Computed values

Bi1 La1 Li2 Se4 (No. 10), Cl_Se (next to 2 Bi, 1 La and 3 Li), 1 in 16 | HSE06 | theoretical max. energy gap near EF: 1.404 eV | theoretical gap between the highest occupied and lowest unoccupied levels: 0.000 eV
Pt6 V1 W1 (No. 187), neutral Hᵢ, 24-atom cell | PBEsol | density of states N(E) averaged over approximately EF ± 0.4 eV: 0.792 states/eV per atom
Rb2CaThSe4 (P2/m) | r²SCAN0 | theoretical max. energy gap near EF: 3.711 eV | theoretical gap between the highest occupied and lowest unoccupied levels: 3.711 eV
Ag2 Ge1 In2 O6(110) surface (No. 12), 9.4 Å film | HSE06 | average distance from each atom to its closest neighbor: 1.981 Å | vertical distance between the film's topmost and bottommost nuclei: 7.711 Å | shortest interatomic distance: 1.852 Å
NiYb, (010) film, about 10 Å thick, with Cu for the outermost Ni | PBEsol | average distance from each atom to its closest neighbor: 2.596 Å | out-of-plane distance between the outermost atoms: 7.795 Å | minimum distance d_min from a substitution site to any atom in the rest of the slab: 2.388 Å
Mo2 N4 Nb1 Ti1(11-20) surface (No. 187), 5.7 Å film | r2SCAN | average distance from each atom to its closest neighbor: 2.022 Å | vertical distance between the film's topmost and bottommost nuclei: 4.261 Å | shortest interatomic distance: 1.951 Å
Ta6W5Al (Immm) | HSE06 (remark: doubtful: it includes the strain energy of another functional's geometry) | enthalpy of formation: -0.13 eV per atom
Rh1 Sb1 Y1(110) surface (No. 216), 4.6 Å film | PBEsol | γ_surf: 1.14 J m-2
Al2 N4 Sc1 Y1(11-20) surface (No. 160), 4.7 Å film | HISS (remark: doubtful: it includes the strain energy of another functional's geometry) | γ_surf: 2.50 J m-2
Al4 Au3 Sb1 Sr2 (No. 115), neutral Hᵢ, 30-atom cell | HSE06 | density of states N(E) averaged over approximately EF ± 0.4 eV: 0.326 states/eV per atom
Ba2 Mg1 O6 Sb1 (No. 225), neutral Nᵢ, 30-atom cell | LDA | density of states N(E) averaged over approximately EF ± 0.4 eV: 0.125 states/eV per atom
Ba1 In4 Ir1 Rh2(10-10) surface (No. 166), 6.5 Å film | r2SCAN | E_vac − EF: 3.66 eV
cesium hexafluoroiodate(V) (No. 148), (11-20) face, 16.2 Å film | PBEsol | theoretical band-gap energy: 4.07 eV
RbMnI3 (P-1), neutral I vacancy (2-fold site), 30-atom cell | HSE06 | theoretical gap between the highest occupied and lowest unoccupied levels: 2.237 eV | total magnetization of the cell: 1 μB | maximum spin magnetic moment on a single atom: 4.649 μB
As2 Sc3 Se1 (No. 15) | TM | density of states N(E) averaged over approximately EF ± 0.4 eV: 0.337 states/eV per atom
Co5 Rh4(100) surface (No. 139), 7.7 Å film | HISS (remark: doubtful: the run may have ended in a false, metastable or unconverged electronic or spin state) | density of states N(E) averaged over approximately EF ± 0.2 eV: 0.244 states/eV per atom | spin polarization near EF: -30.82 % | maximum spin magnetic moment on a single atom: 2.390 μB
Ag4TeSe5 (I4/m), (110) surface, 6.2 Å film | HSE06 | density of states N(E) averaged over approximately EF ± 0.2 eV: 0.485 states/eV per atom
In2HfCl2Br4 (C2/m) | r2SCAN | enthalpy of formation: -1.48 eV per atom
IrAg2CuAl4 (P3m1), Ni substituting for Ir, 1 in 4 | r2SCAN | length of lattice vector a: 4.223 Å | length of lattice vector c: 8.047 Å | mean dopant–neighbour distance over the 11 closest atoms: 2.656 Å | ΔV/V (per-atom volumes): -1.116 %
Ni1 Ru1 Sc2(110) surface (No. 225), 4.4 Å film | HSE06 | theoretical band-gap energy: 0.00 eV
Br6 Cs2 Mo1 (No. 225), neutral Heᵢ, 36-atom cell | PBEsol | density of states N(E) averaged over approximately EF ± 0.4 eV: 0.405 states/eV per atom | spin polarization near EF: 99.37 % | total magnetization of the cell: 8 μB | maximum spin magnetic moment on a single atom: 1.535 μB
Al1 Ga2 In1 P4 (No. 38), neutral P_Ga (site 1 of 2), 32-atom cell, from the pure elements | r2SCAN | formation energy E_f: 2.92 eV
YTlSSe (P63mc) | HSE06 | volume per atom: 27.7 A^3/atom
S4 Se4 Sn3 W1 (No. 160), neutral Va_Sn, 48-atom cell, from the pure elements | PET-OMat-S (machine-learned potential) | formation energy E_f: 2.31 eV